Calculated properties

Within scalar-relativistic MP2, an isolated pair of neutral Tc atoms (lowest electronic state found, head-on collision, by centre-of-mass energy) (remark: not checked against measurements; less sure, as one determinant describes the pair poorly; far from CCSD(T), as second order isn't enough) is found to have a r_min(E = 1 eV) of 1.530 Å, a r_min(E = 3 eV) of 1.504 Å and a r_min(E = 10 eV) of 1.433 Å.

An Al interstitial defect in alpha-silicon nitride in P31c was studied in r2SCAN with HSE06 band edges (remark: a lower state may be missing; the guest may have taken a host atom's site), where its 0–0 transition energy for hole capture starting from charge state 0 equals 3.38 eV, its lattice relaxation energy for hole capture by the 0 charge state equals 0.82 eV and its emission linewidth at room temperature for hole capture by the 0 charge state equals 0.62 eV.